crystal, symmetry, case, functional, remark, result
Li₂ZnBr₄, "I-4, #82", -, HSE06, -, calculated band gap 5.2 eV
LaFeF₆, "Fm-3m, #225", under biaxial strain of +0.8% in the (110) plane, CAM-B3LYP, -, calculated band gap 8.5 eV
CsAuCdSe₂, "Cmme, #67", -, MS2, doubtful: it includes the strain energy of another functional's geometry, enthalpy of formation -0.7 eV atom⁻¹
ordered Mg₀.₂₅Cd₀.₂₅Zn₀.₅S, "R3m, #160", -2.4% strain applied along the [11-20] axis, LDA, -, elastic strain energy 2.546 meV atom⁻¹; longitudinal stress in uniaxial tension (+) or compression (−) -1.652 GPa
TiAl2Si, I4/mmm, on the lattice of ZrAl2Si, r2SCAN, -, bulk resistivity at room temperature 44 uOhm cm
Cu2HgPbS2Te2, Fmm2, -, HISS, -, average volume per atom 26 Å³ per atom
Sr₃Sb₂O₈, "R-3m, #166", -, vdW-DF2, -, enthalpy of formation -2.3 eV atom⁻¹
In4N2PSb, P3m1, -3% biaxial strain in the (0001) plane, PBEsol, -, average volume per atom 21 Å³ per atom